Within MACE-MPA-0 (machine-learned potential), Ba2Au4Zn3Ga in P-4m2 (+3% biaxial strain in the (001) plane) is found to have an energy relative to the unstrained cell of 6.145 meV/atom and a mean in-plane stress, positive in tension of 1.433 GPa.
Ga2BPAs2 in Imm2 (+1% biaxial strain in the (001) plane) was studied in PET-OMat-S (machine-learned potential), where its energy relative to the unstrained cell equals 1.818 meV/atom and its mean in-plane stress, positive in tension equals 1.471 GPa.
cubic Ga4Mn in Im-3m (shear strain of +4.5% between the [110] and [001] directions) was studied in HISS (remark: not the ground state; doubtful), where its energy relative to the unstrained cell equals 4.617 meV/atom and its shear stress equals 1.694 GPa.
Within EAM (force field), NiCu4Al2 in R-3m (+0.8% uniaxial strain along [11-20]) is found to have an energy relative to the unstrained cell of 0.123 meV/atom and a uniaxial stress, positive in tension of 0.362 GPa.
cubic ordered Sc0.75In0.25N in Pm-3m (biaxial ε∥ = +1%, (001) plane) was studied in LAK, where its energy relative to the unstrained cell equals 2.660 meV/atom and its mean in-plane stress, positive in tension equals 3.699 GPa.
Within rev-vdW-DF2, monoclinic ordered GaSe0.5S0.5 in Cm (uniaxial strain ε = -1% along [100]) (remark: doubtful: it relaxed to a cell whose proportions differ from the given one's by over 8%) is found to have an energy relative to the unstrained cell of 0.379 meV/atom and a uniaxial stress, positive in tension of -0.637 GPa.
tetragonal Sn2InLu in P4/nmm (shear strain of +1.5% between the [110] and [001] directions) was studied in PET-OMat-S (machine-learned potential), where its energy relative to the unstrained cell equals 0.284 meV/atom and its shear stress equals 0.240 GPa.
Within SevenNet-l3i5 (machine-learned potential), Gd2CN2O2 in P-3m1 (-1.6% biaxial strain in the (0001) plane) is found to have an energy relative to the unstrained cell of 4.461 meV/atom and a mean in-plane stress, positive in tension of -3.089 GPa.
Within DFT-HSE06, InTe-I ((100) plane strained biaxially by -2.4%, remaining dimensions unchanged) is found to have an energy relative to the unstrained cell of 7.411 meV/atom and a mean in-plane stress, positive in tension of -1.591 GPa.
Within MEAM (force field), Fe3Pd5 in P4/mmm (-2.4% uniaxial strain along [100], other dimensions held) is found to have an energy relative to the unstrained cell of 7.810 meV/atom and a uniaxial stress, positive in tension of -7.907 GPa.
Within EAM (force field), orthorhombic CuAl3W10Ti2 in Fmm2 ((001) plane strained biaxially by +4.5%, remaining dimensions unchanged) is found to have an energy relative to the unstrained cell of 118.6 meV/atom and a mean in-plane stress, positive in tension of 23.56 GPa.
Within DFT-PBEsol, tetragonal GaCoGe in P4/nmm (biaxial ε∥ = -1.2%, (001) plane) is found to have an energy relative to the unstrained cell of 3.375 meV/atom and a mean in-plane stress, positive in tension of -3.093 GPa.
Within PET-OMAD-S (machine-learned potential), orthorhombic MgGeO3 in Pbca ((001) plane strained biaxially by -2.25%, remaining dimensions unchanged) is found to have an energy relative to the unstrained cell of 10.31 meV/atom and a mean in-plane stress, positive in tension of -6.821 GPa.
Within DFT (LDA), tetragonal Bi2O2Se in I4/mmm (uniaxial strain ε = +0.75% along [100]) is found to have an energy relative to the unstrained cell of 0.396 meV/atom and a uniaxial stress, positive in tension of 0.945 GPa.
Within MACE-MPA-0+D3(BJ) (machine-learned potential), monoclinic RuO4 in C2/c (uniaxial strain ε = +0.75% along [100]) is found to have an energy relative to the unstrained cell of 0.100 meV/atom and a uniaxial stress, positive in tension of 0.276 GPa.
Within DFT-r2SCAN, delafossite InCuO2 in R-3m (shear strain of +1.5% between the [1-100] and [11-20] directions) is found to have an energy relative to the unstrained cell of 0.523 meV/atom and a shear stress of 0.818 GPa.